DFT results

According to r2SCAN, an O atom (bonded to 2 In and 1 Ga; 3.91 Å from the defect) at interstitial H (charge -1; as H on metal; nearest metals In at 1.9 Å, In at 2.1 Å, In at 3.0 Å, Zn at 3.3 Å and Ga at 3.6 Å) in amorphous mixed oxide of indium, gallium and zinc in the atomic proportions 4:2:3 (remark: not checked against measurements; a learned potential made the glass; usually not the lowest form at this charge; without the cell's charged background, about 0.2 eV higher per unit of positive charge; with the core hole its sign may differ) has an O 1s binding energy shift in the initial-state approximation, relative to the O mean in the pristine film of -0.49 eV and an initial-state contribution to the O 1s binding energy shift, referenced to the same atom with no defect present of -0.10 eV. At the r2SCAN level, an O vacancy (charge +2) in InGaZnO4 in a low-density amorphous state at 4.75 g/cm³ (remark: not checked against measurements; a learned potential made the glass; without the cell's charged background, about 0.2 eV higher per unit of positive charge; with the core hole its sign may differ; some sites aren't minima in HSE06; some sites include a lasting rearrangement of the glass) shows an O 1s core-level shift ΔEB in the initial-state approximation, averaged over all O within 4 Å of the defect and referenced to those atoms without the defect (mean value for 31 sites) of 0.28 eV, a lowest of 31 per-site averages of the initial-state O 1s XPS binding energy shift for oxygen within 4 Å of the defect, with respect to the same atoms in its absence of -0.05 eV and an initial-state chemical shift of the O 1s binding energy (average for neighbouring O atoms up to 4 Å from the defect, relative to their own defect-free values, upper end of the range over 31 sites) of 0.68 eV. According to r2SCAN, an O atom (bonded to 2 In and 1 Ga; 2.52 Å from the defect) at interstitial H (charge -1; as H on metal; nearest metals In at 1.9 Å, In at 2.0 Å, Ga at 2.8 Å, Ga at 3.0 Å and In at 3.1 Å) in amorphous mixed oxide of indium, gallium and zinc in the atomic proportions 10:1:1 (remark: not checked against measurements; a learned potential made the glass; usually not the lowest form at this charge; without the cell's charged background, about 0.2 eV higher per unit of positive charge; with the core hole its sign may differ) has an O 1s binding energy shift in the initial-state approximation, relative to the O mean in the pristine film of 0.18 eV and an initial-state contribution to the O 1s binding energy shift, referenced to the same atom with no defect present of -0.18 eV. At the r2SCAN level, an O atom (bonded to 3 In and 1 Zn; 3.68 Å from the defect) at interstitial H (charge -1; as a hydroxyl; nearest metals In at 2.6 Å, In at 2.6 Å, Zn at 2.7 Å, In at 2.7 Å and Zn at 2.7 Å) in a-In-Zn-O (cation ratio In:Zn = 1:1) (remark: not checked against measurements; a learned potential made the glass; the structure isn't a minimum in HSE06; it may ionize in a larger cell; metals trap two of the electrons, and in HSE06 such forms are almost never as stable as charge +1; includes a lasting rearrangement of the glass; without the cell's charged background, about 0.2 eV higher per unit of positive charge; with the core hole its sign may differ) shows an O 1s binding energy shift in the initial-state approximation, relative to the O mean in the pristine film of -0.06 eV and an initial-state contribution to the O 1s binding energy shift, referenced to the same atom with no defect present of 0.01 eV. At the r2SCAN level, an O atom (of a hydroxyl; neighbours In at 2.13 Å (which has 5 O), In at 2.21 Å (5 O), In at 2.47 Å (6 O); H at 1.006 Å; 1.01 Å from the defect) at an O vacancy holding two H (charge +2; as one H on metal and a hydroxyl; the missing O was bonded to 3 In; nearest metals In at 2.0 Å, In at 2.3 Å, In at 2.6 Å, In at 2.9 Å and In at 3.3 Å) in amorphous mixed oxide of indium, gallium and zinc in the atomic proportions 5:1:6 (remark: not checked against measurements; a learned potential made the glass; without the cell's charged background, about 0.2 eV higher per unit of positive charge; with the core hole its sign may differ) shows an O 1s binding energy shift in the initial-state approximation, relative to the O mean in the pristine film of 1.14 eV and an initial-state contribution to the O 1s binding energy shift, referenced to the same atom with no defect present of 1.43 eV. According to r2SCAN, an O atom (bonded to 1 In, 2 Ga and 1 Zn; 2.75 Å from the defect) at an O vacancy holding two H (charge +2; as one H on metal and a hydroxyl; the missing O was bonded to 1 In, 1 Ga and 2 Zn; nearest metals Ga at 1.7 Å, Zn at 2.1 Å, Zn at 2.3 Å, In at 2.8 Å and Ga at 3.5 Å) in amorphous mixed oxide of indium, gallium and zinc in the atomic proportions 1:3:2 (remark: not checked against measurements; a learned potential made the glass; without the cell's charged background, about 0.2 eV higher per unit of positive charge; with the core hole its sign may differ) has an O 1s binding energy shift in the initial-state approximation, relative to the O mean in the pristine film of 0.17 eV and an initial-state contribution to the O 1s binding energy shift, referenced to the same atom with no defect present of 0.45 eV. According to r2SCAN, an O atom (bonded to 1 In and 2 Ga; 3.85 Å from the defect) at interstitial H (charge +1; as a hydroxyl; nearest metals Ga at 2.2 Å, Ga at 2.5 Å, Ga at 2.7 Å, In at 2.8 Å and Ga at 3.3 Å) in amorphous mixed oxide of indium, gallium and zinc in the atomic proportions 2:2:1 (remark: not checked against measurements; a learned potential made the glass; without the cell's charged background, about 0.2 eV higher per unit of positive charge; with the core hole its sign may differ) has an O 1s binding energy shift in the initial-state approximation, relative to the O mean in the pristine film of 0.18 eV and an initial-state contribution to the O 1s binding energy shift, referenced to the same atom with no defect present of 0.31 eV. According to r2SCAN, an O atom (bonded to 2 In and 1 Ga; 3.07 Å from the defect) at interstitial H (charge +1; as a hydroxyl; nearest metals Ga at 2.4 Å, In at 2.7 Å, Ga at 3.0 Å, Ga at 3.0 Å and In at 3.1 Å) in amorphous In-Ga oxide (In:Ga = 1:1) (remark: not checked against measurements; a learned potential made the glass; without the cell's charged background, about 0.2 eV higher per unit of positive charge; with the core hole its sign may differ) has an O 1s binding energy shift in the initial-state approximation, relative to the O mean in the pristine film of 0.24 eV and an initial-state contribution to the O 1s binding energy shift, referenced to the same atom with no defect present of 0.24 eV. According to r2SCAN, an O atom (of a hydroxyl; neighbours Zn at 2.04 Å (which has 5 O), Zn at 2.05 Å (4 O), In at 2.14 Å (5 O); H at 0.991 Å; 0.99 Å from the defect) at interstitial H (charge +1; as a hydroxyl; nearest metals In at 2.5 Å, Zn at 2.5 Å, Zn at 2.5 Å, Zn at 2.7 Å and In at 2.8 Å) in amorphous mixed oxide of indium, gallium and zinc in the atomic proportions 1:1:4 (remark: not checked against measurements; a learned potential made the glass; includes a lasting rearrangement of the glass; without the cell's charged background, about 0.2 eV higher per unit of positive charge; with the core hole its sign may differ) has an O 1s binding energy shift in the initial-state approximation, relative to the O mean in the pristine film of 0.73 eV and an initial-state contribution to the O 1s binding energy shift, referenced to the same atom with no defect present of 1.14 eV. At the r2SCAN level, an O atom (bonded to 2 In and 1 Ga; 2.52 Å from the defect) at an O vacancy holding one H (charge +1; as H on metal; the missing O was bonded to 2 Ga and 1 Zn; nearest metals Ga at 1.8 Å, Zn at 1.9 Å, Ga at 2.6 Å, Ga at 2.7 Å and Ga at 3.7 Å) in amorphous mixed oxide of indium, gallium and zinc in the atomic proportions 2:1:1 (remark: not checked against measurements; a learned potential made the glass; without the cell's charged background, about 0.2 eV higher per unit of positive charge; with the core hole its sign may differ) shows an O 1s binding energy shift in the initial-state approximation, relative to the O mean in the pristine film of -0.09 eV and an initial-state contribution to the O 1s binding energy shift, referenced to the same atom with no defect present of 0.23 eV. According to r2SCAN, an O atom (bonded to 4 In; 3.01 Å from the defect) at an O vacancy holding one H (charge -1; as H on metal; the missing O was bonded to 3 In; nearest metals In at 2.1 Å, In at 2.4 Å, In at 2.5 Å, In at 3.2 Å and In at 3.6 Å) in amorphous-phase In2O3 (remark: not checked against measurements; a learned potential made the glass; it may ionize in a larger cell; metals trap two of the electrons, and in HSE06 such forms are almost never as stable as charge +1; includes a lasting rearrangement of the glass; without the cell's charged background, about 0.2 eV higher per unit of positive charge; with the core hole its sign may differ) has an O 1s binding energy shift in the initial-state approximation, relative to the O mean in the pristine film of 0.30 eV and an initial-state contribution to the O 1s binding energy shift, referenced to the same atom with no defect present of -0.27 eV. At the r2SCAN level, an O atom (neighbours Ga at 1.83 Å (which has 4 O), Ga at 1.90 Å (4 O), Ga at 2.05 Å (4 O); 2.29 Å from the defect) at an O vacancy holding one H (charge -1; as H on metal; the missing O was bonded to 3 Ga; nearest metals Ga at 1.8 Å, Ga at 1.9 Å, Ga at 2.2 Å, Ga at 3.3 Å and Ga at 3.9 Å) in amorphous In-Ga oxide (In:Ga = 1:5) (remark: not checked against measurements; a learned potential made the glass; metals trap two of the electrons, and in HSE06 such forms are almost never as stable as charge +1; without the cell's charged background, about 0.2 eV higher per unit of positive charge; with the core hole its sign may differ) shows an O 1s binding energy shift in the initial-state approximation, relative to the O mean in the pristine film of 0.21 eV and an initial-state contribution to the O 1s binding energy shift, referenced to the same atom with no defect present of 0.61 eV. According to r2SCAN, an O atom (bonded to 2 In and 1 Ga; 3.58 Å from the defect) at interstitial H (charge -1; as a hydroxyl; nearest metals Ga at 2.4 Å, In at 2.4 Å, Ga at 2.4 Å, In at 2.7 Å and Ga at 2.7 Å) in a-In-Ga-O (cation ratio In:Ga = 2:1) (remark: not checked against measurements; a learned potential made the glass; the structure isn't a minimum in HSE06; metals trap two of the electrons, and in HSE06 such forms are almost never as stable as charge +1; without the cell's charged background, about 0.2 eV higher per unit of positive charge; with the core hole its sign may differ) has an O 1s binding energy shift in the initial-state approximation, relative to the O mean in the pristine film of -0.34 eV and an initial-state contribution to the O 1s binding energy shift, referenced to the same atom with no defect present of -0.85 eV. According to r2SCAN, an O atom (neighbours Ga at 1.79 Å (which has 4 O), In at 2.08 Å (5 O), In at 2.31 Å (6 O); 2.77 Å from the defect) at an O vacancy holding one H (charge -1; as H on metal; the missing O was bonded to 1 In and 2 Ga; nearest metals Ga at 1.9 Å, In at 2.5 Å, Ga at 2.7 Å, In at 3.0 Å and In at 3.6 Å) in amorphous mixed oxide of indium, gallium and zinc in the atomic proportions 1:2:1 (remark: not checked against measurements; a learned potential made the glass; metals trap two of the electrons, and in HSE06 such forms are almost never as stable as charge +1; includes a lasting rearrangement of the glass; without the cell's charged background, about 0.2 eV higher per unit of positive charge; with the core hole its sign may differ) has an O 1s binding energy shift in the initial-state approximation, relative to the O mean in the pristine film of 0.08 eV and an initial-state contribution to the O 1s binding energy shift, referenced to the same atom with no defect present of 0.34 eV. According to r2SCAN, an O atom (bonded to 2 In and 1 Ga; 3.82 Å from the defect) at an O vacancy holding one H (charge +1; as H on metal; the missing O was bonded to 4 In; nearest metals In at 2.0 Å, In at 2.4 Å, In at 2.5 Å, In at 2.6 Å and In at 3.2 Å) in a-In-Ga-O (cation ratio In:Ga = 3:1) (remark: not checked against measurements; a learned potential made the glass; without the cell's charged background, about 0.2 eV higher per unit of positive charge; with the core hole its sign may differ) has an O 1s binding energy shift in the initial-state approximation, relative to the O mean in the pristine film of 0.33 eV and an initial-state contribution to the O 1s binding energy shift, referenced to the same atom with no defect present of -0.01 eV. At the r2SCAN level, an O atom (bonded to 1 In, 1 Ga and 2 Zn; to 1 In, 1 Ga and 1 Zn without the defect; 2.78 Å from the defect) at an O vacancy (charge +2; the missing O was bonded to 2 In and 2 Zn; nearest metals Zn at 2.2 Å, In at 2.4 Å, In at 2.5 Å, Zn at 2.7 Å and Ga at 3.4 Å) in amorphous mixed oxide of indium, gallium and zinc in the atomic proportions 3:1:1 (remark: not checked against measurements; a learned potential made the glass; without the cell's charged background, about 0.2 eV higher per unit of positive charge; with the core hole its sign may differ) shows an O 1s binding energy shift in the initial-state approximation, relative to the O mean in the pristine film of 0.27 eV and an initial-state contribution to the O 1s binding energy shift, referenced to the same atom with no defect present of 0.46 eV.